DFT results

[SevenNet-l3i5 (machine-learned potential)] monoclinic Ir2Al8Ge (C2/m, no. 12): formation enthalpy = -0.5 eV atom⁻¹
[DFT-PBEsol] SrInAlTe4 (P4/nbm): formation enthalpy = -0.8 eV atom⁻¹
[SCAN+rVV10] hexagonal YPd2Si (P6_3/mmc, no. 194) (remark: doubtful: it includes the strain energy of another functional's geometry): formation enthalpy = -1.0 eV atom⁻¹
[MS-B86bl] rhombohedral BaFe2P2O8 (R-3, no. 148) (remark: doubtful: it includes the strain energy of another functional's geometry): formation enthalpy = -2.1 eV atom⁻¹
[r2SCAN-L] tetragonal Si2C (I4_1/amd, no. 141): formation enthalpy = 0.2 eV atom⁻¹
[DFT-HSE06] monoclinic Ag6ZnGa5 (C2/m, no. 12) (remark: doubtful: it includes the strain energy of another functional's geometry): formation enthalpy = 0.0 eV atom⁻¹
[SOGGA] monoclinic Sc3Te4 (C2/m, no. 12) (remark: doubtful: it includes the strain energy of another functional's geometry): formation enthalpy = -1.2 eV atom⁻¹
[DFT-PBEsol] cubic PtSbSe (P2_13, no. 198): formation enthalpy = -0.4 eV atom⁻¹
[DFT-PBEsol] hexagonal Sc3Zn4Sn2 (P-62m, no. 189): formation enthalpy = -0.5 eV atom⁻¹
[WC] orthorhombic ScPtGe (Pnma, no. 62) (remark: doubtful: it includes the strain energy of another functional's geometry): formation enthalpy = -1.1 eV atom⁻¹
[DFT-PBEsol] tetragonal Zr4AuGa (P4/mcc, no. 124): formation enthalpy = -0.4 eV atom⁻¹
[DFT-PBEsol] tetragonal Fe4CoPt2Ni (P4mm, no. 99): formation enthalpy = -0.1 eV atom⁻¹
[PET-OMAD-S (machine-learned potential)] Ca6Cu14MgZn2Ag (R3m): formation enthalpy = -0.1 eV atom⁻¹
[PET-OMat-S (machine-learned potential)] monoclinic Mg6STe5 (C2/m, no. 12): formation enthalpy = -0.9 eV atom⁻¹
[DFT-PBEsol] orthorhombic CaMg5Ga2 (Immm, no. 71): formation enthalpy = -0.2 eV atom⁻¹
[PET-MAD-S 1.6 (machine-learned potential)] orthorhombic FrAuSe (Cmcm, no. 63) (remark: doubtful: it relaxed to a cell whose proportions differ from the given one's by over 8%): formation enthalpy = -0.8 eV atom⁻¹
[PET-OMAD-S (machine-learned potential)] Ga4AlSb5 (I-4m2): formation enthalpy = -0.1 eV atom⁻¹
[DFT-HSE06] orthorhombic YScAl2O6 (Pmn2_1, no. 31): formation enthalpy = -3.4 eV atom⁻¹
[DFT-r2SCAN] monoclinic Ca2PtRhSi2 (P2_1/m, no. 11): formation enthalpy = -0.9 eV atom⁻¹
[DFT-HSE06] tetragonal Zn2CdHgSe4 (I-42m, no. 121): formation enthalpy = -0.7 eV atom⁻¹
[DFT (LDA)] orthorhombic ordered Ta0.75Nb0.25Pd2 (Immm, no. 71) (remark: doubtful: it includes the strain energy of another functional's geometry): formation enthalpy = -0.4 eV atom⁻¹
[DFT-PBEsol] rhombohedral Co2Ni4Al9 (R3, no. 146): formation enthalpy = -0.6 eV atom⁻¹
[r2SCAN+D3(BJ)] monoclinic Sn4GeS5Se5 (Cm, no. 8): formation enthalpy = -0.4 eV atom⁻¹
[MACE-MPA-0+D3(BJ) (machine-learned potential)] monoclinic SnZrBr6 (C2/m, no. 12), nanosheet, 1 layer: formation enthalpy = -1.4 eV atom⁻¹